{"formula": "Rb3Fe2H9", "sg": "P63/mmc", "xc": "r2SCAN", "magnetization M [μB/atom]": 0.00}
{"formula": "RbYbO₂", "sg": "R3̄m", "xc": "r2SCAN", "magnetization M [μB/atom]": 0.25}
{"formula": "Tl₂PuI₂Br₄", "sg": "C2/m", "xc": "r²SCAN+U", "magnetization M [μB/atom]": 0.00}
{"formula": "LiPbVCl6", "sg": "P312", "xc": "r²SCAN+U", "magnetization M [μB/atom]": 0.00}